RPBE run on substitutionally P-doped Σ5 (310)[001] symmetric tilt GB in fcc Cu, 1 P/(0.20 nm² GB), tension ⊥ GB, T = 0 K, fixed lateral cell, 40-site bicrystal, min. width 3.6 Å, GB–GB distance 12 Å, ε vs. clean bicrystal length, tension > 0 finished: tensile stress at 12% strain = 6.7 GPa, tensile stress at 15% strain = 6.2 GPa
r2SCAN run on interstitial B at the Σ9 (221)[1-10] symmetric tilt grain boundary in CsCl-type NiAl, 1 B/(0.25 nm² GB), tension ⊥ GB, T = 0 K, fixed lateral cell, 56-site bicrystal, min. width 4.0 Å, GB–GB distance 14 Å, ε vs. clean bicrystal length, tension > 0 (remark: a lower structure of the boundary may exist; a rearranged structure's, as it has already given way in part) finished: tensile stress at 18% strain = 15.8 GPa, tensile stress at 21% strain = 18.0 GPa, tensile stress at 24% strain = 18.6 GPa, tensile stress at 24.75% strain = 17.9 GPa, tensile stress at 25.5% strain = 17.9 GPa